Calculated properties

Within PBEsol on rescaled r2SCAN geometries, the V_C–B complex in trigonal tantalum hemicarbide (Ta2C) in P-3m1 (B adjacent to 6 Ta) (remark: not checked against measurements) is found to have an interstitial B–vacancy binding energy without zero-point correction (positive = attractive) of 2.62 eV and a zero-point-corrected vacancy binding energy E_bind of interstitial B (ZPE from r2SCAN, positive when binding is favorable) of 2.62 eV.

Vacancy-trapped boron in cubic iron (Fe) in Im-3m (FM state, B 14-fold coordinated to Fe) was studied in PBEsol on rescaled RPBE geometries (remark: not checked against measurements), where its interstitial B–vacancy binding energy without zero-point correction (positive = attractive) equals 2.87 eV and its vacancy trapping energy of interstitial boron (ZPE from RPBE, positive if trapping is favorable) equals 2.95 eV.

The V_Al–B complex in cubic ScAl in Pm-3m (8 Sc and 6 Al around the boron atom) was studied in r2SCAN (remark: not checked against measurements), where its interstitial B–vacancy binding energy without zero-point correction (positive = attractive) equals 0.67 eV and its ZPE-corrected binding energy of interstitial boron to the vacancy (positive for attraction) equals 0.74 eV.

Within RPBE on rescaled r2SCAN geometries, the V_Si–B complex in orthorhombic dinickel silicide (Ni2Si) in Pnma (B adjacent to 9 Ni) (remark: not checked against measurements) is found to have an interstitial B–vacancy binding energy without zero-point correction (positive = attractive) of 2.57 eV and a zero-point-corrected vacancy binding energy E_bind of interstitial B (ZPE from r2SCAN, positive when binding is favorable) of 2.62 eV.